Simulation summary

Task: estimate the hybrid DFT (HSE06) result for an In vacancy near the interface of HfO2 on In-terminated InAs(001) (6.7 Å into the InAs from interface 2, the lower cation-terminated (001) face of InAs against HfO2, at a site bonded to 4 As) (remark: one site in one model; one charge is only metastable; the defect moves or rebonds away from this site; this method missed its lab check; includes rebonding).
Answer: vertical CTL from q = +2 to q = +1 with respect to the InAs VBM 0.83 eV, relaxation energy after the vertical transition from charge +2 to +1 1.14 eV and mass-weighted atomic displacement on charge capture or emission, ΔQ (+2/+1) 34.0 amu^½ Å

Q: What does hybrid DFT (HSE06) give for H_i near Al2O3/In-terminated InAs(001) (2.0 Å into the InAs from interface 2, the lower cation-terminated (001) face of InAs against Al2O3, bonded to 1 As at charge +1, bonded to 1 In at charge -1) (remark: one site in one model; one charge is only metastable; includes a wider rearrangement of the stack; not converged with the cell's size; this method missed its lab check; includes rebonding)?
A: The vertical CTL from q = 0 to q = +1 with respect to the InAs VBM is 0.58 eV, the relaxation energy after the vertical transition from charge 0 to +1 is 0.98 eV and the mass-weighted atomic displacement on charge capture or emission, ΔQ (+1/0) is 12.5 amu^½ Å.